Calculations on ordered NaCl0.5Br0.5 in R-3m with GW (G0W0@PBE) yield a calculated smallest direct gap of 6.862 eV.